With r2SCAN, we obtain for CaMgAu4 [#12] a nearest neighbours (Mg–Au) of 2.83 Å and a nearest neighbours (Ca–Au) of 3.05 Å.
With r²SCAN+rVV10, we obtain for KCaSnCl5 [#15] a nearest neighbours (Sn–Cl) of 2.59 Å, a nearest neighbours (Ca–Cl) of 2.74 Å and a nearest neighbours (K–Cl) of 3.15 Å.
Calculations on AgGa3 [Pm-3m] with r2SCAN yield a nearest neighbours (Ag–Ga) of 2.92 Å.
Calculations on Y6SnAs2S3 [#12] with r2SCAN yield a nearest neighbours (Y–S) of 2.80 Å, a nearest neighbours (Y–As) of 2.84 Å and a nearest neighbours (Y–Sn) of 2.95 Å.
With r2SCAN, we obtain for ordered BaMgGe0.5Si0.5 [#187] a nearest neighbours (Mg–Ge) of 2.72 Å, a nearest neighbours (Mg–Si) of 2.72 Å and a nearest neighbours (Ba–Mg) of 3.62 Å.
With r2SCAN, we obtain for NaBa3NpO6 [R-3c] a nearest neighbours (Np–O) of 2.15 Å, a nearest neighbours (Na–O) of 2.52 Å and a nearest neighbours (Ba–O) of 2.64 Å.
Calculations on MoNi4Rh [#216] with r2SCAN yield a nearest neighbours (Ni–Ni) of 2.31 Å, a nearest neighbours (Mo–Ni) of 2.71 Å and a nearest neighbours (Ni–Rh) of 2.71 Å.
Calculations on Mn2CoGe [#44] with r2SCAN yield a nearest neighbours (Co–Ge) of 2.56 Å, a nearest neighbours (Mn–Co) of 2.58 Å and a nearest neighbours (Mn–Mn) of 2.58 Å.
Calculations on C13H11CuNO4 [Cc] with r²SCAN+rVV10 yield a nearest neighbours (H–O) of 0.99 Å, a nearest neighbours (H–C) of 1.08 Å, a nearest neighbours (C–O) of 1.24 Å, a nearest neighbours (N–C) of 1.29 Å, a nearest neighbours (C–C) of 1.36 Å and a nearest neighbours (N–Cu) of 1.89 Å.
With r2SCAN, we obtain for PaPuZr2N4 [P2/m] a nearest neighbours (Zr–N) of 2.26 Å, a nearest neighbours (Pa–N) of 2.44 Å and a nearest neighbours (Pu–N) of 2.49 Å.
Calculations on Ag12Ga6Sn [#148] with r2SCAN yield a nearest neighbours (Ag–Ga) of 2.80 Å and a nearest neighbours (Ag–Sn) of 2.93 Å.
With r²SCAN+U, we obtain for Li3Mn3Ti2O10 [#2] a nearest neighbours (Ti–O) of 1.81 Å, a nearest neighbours (Li–O) of 1.91 Å and a nearest neighbours (Mn–O) of 1.92 Å.